Computed values

Compound; Symmetry; Theory; Theoretical VBM–CBM gap [eV]
CuBe2GaS4; I-4, tetragonal; DFT-HSE06; 3.4
CaLaGaHfO6; Pc, monoclinic; DFT-HSE06; 6.5